According to GGA-PBE, β-cobalt aluminide has a crystal density of 6.118 g cm⁻³, an average nearest-neighbor distance ⟨dNN⟩ of 2.474 Å, a lattice parameter a of 2.857 Å and an average Al-site bond length (8 nearest neighbors) of 2.474 Å. In experiments on it, the density is 6.04 g/cm³ (cubic, theoretical density) and a = 2.88 Å (β, B2, CsCl type, phase in Co-Al-W alloys).